First-principles data

| crystal | space group | case | theory | remark | surface energy [J/m2] |
|---|---|---|---|---|---|
| Ni3In | P63/mmc | (0001) surface, 8.3 Å film | HSE | doubtful: it includes the strain energy of another functional's geometry | 1.11 |